Calculated properties

a mean-field microkinetic model on rev-vdW-DF2 (worse than guessing on published processes) run on thermal ALD of WSi2 on Si-terminated tetragonal WSi2(112) using W(CO)6 and then SiH4, doses: 10 Pa for 2 s then 100 Pa for 10 s, with 5 s purges (remark: this model missed its lab check; growth from the precursor alone may be false; the model has no sink for the precursor's carbon, so any that stays limits growth; saturation is unsure, as dense layers rebuild the surface; unlimited, CVD-like growth from an endless supply of gas, with solid SiC favoured) finished: net GPC (Si, 300 °C) = 6.7 atoms/nm², net GPC (W, 300 °C) = 3.4 atoms/nm²
a mean-field microkinetic model on rev-vdW-DF2 (worse than guessing on published processes) run on TaSi2-on-TaSi2(10-12) thermal ALD (Si-terminated starting surface, Ta(CH3O)5 pulse, then SiHCl3 pulse, then H2 pulse), doses: 10 Pa for 2 s then 100 Pa for 10 s then 100 Pa for 10 s, with 5 s purges (remark: this model missed its lab check; growth from the precursor alone may be false; the model has no sink for the precursor's carbon, so any that stays limits growth; saturation is unsure, as dense layers rebuild the surface; no growth of TaSi2, with solid TaC favoured; that may be false, as this functional puts deposition too far uphill; not yet steady) finished: net GPC (Si, 100 °C) = -0.014 atoms/nm², net GPC (Ta, 100 °C) = 0.00 atoms/nm², net GPC (Si, 300 °C) = -0.084 atoms/nm², net GPC (Ta, 300 °C) = -0.042 atoms/nm²
a mean-field microkinetic model on optB88-vdW//rev-vdW-DF2 (worse than guessing on published processes) run on TiCl4/purge/SiH2Cl2/purge sequence for thermal TiSi2 ALD on C54-TiSi2(111) with Si termination, doses: 10 Pa for 2 s then 100 Pa for 10 s, with 5 s purges (remark: this model missed its lab check; saturation is unsure, as dense layers rebuild the surface; no growth of TiSi2; that may be false, as this functional puts deposition too far uphill) finished: net GPC (Si, 100 °C) = 0.00 atoms/nm², net GPC (Ti, 100 °C) = 0.00 atoms/nm², net GPC (Si, 200 °C) = 0.00 atoms/nm², net GPC (Ti, 200 °C) = 0.00 atoms/nm², net GPC (Si, 300 °C) = 0.052 atoms/nm², net GPC (Ti, 300 °C) = 0.026 atoms/nm²